At the DFT-HSE06 level, Co3Si (P6_3/mmc, No. 194) (-1.2% uniaxial strain along [0001]) shows a lowest zone-center optical phonon frequency (negative if imaginary) of -37.01 cm⁻¹.

According to HSE06+D3(BJ), TiZrSnS6 (Cm) (+1.6% biaxial strain in the (001) plane) has a V/N of 21.1 Å³ per atom.

According to DFT-HSE06, Hf2Zr2Al3 (P6/mmm) has a DOS near EF (about ±0.2 eV) of 0.344 states/eV per atom, an isotropic shear modulus μ (Hill approximation) of 92.65 GPa, a Hill Young's modulus EH of 218.9 GPa, an elastic stiffness constant C11 of 251.2 GPa, an elastic stiffness constant C12 of 44.61 GPa and an elastic stiffness constant C13 of 56.01 GPa.

At the HSE12s level, Na2MoO2S2 (C2/c) (remark: without LO-TO splitting) shows a highest-frequency Γ mode without LO–TO splitting of 951 cm⁻¹.

At the DFT-HSE06 level, In5P2Sb3 (Imm2) shows a computed Eg of 0.31 eV.

According to DFT-PBEsol, Al4As3GaP2 (I-4m2, No. 119) (+1.5% uniaxial strain along [110]) (remark: without LO-TO splitting) has a highest-frequency Γ mode without LO–TO splitting of 425 cm⁻¹.

According to DFT-PBEsol, Al3GaP6Sc2 (P31m, No. 157) has a static dielectric constant of 12.7.

Experiment gives CdSe (P63mc) a band gap of 1.74 eV (300 K). According to LDA (VWN), CdSe (P3_221, No. 154) has a computed Eg of 0.28 eV.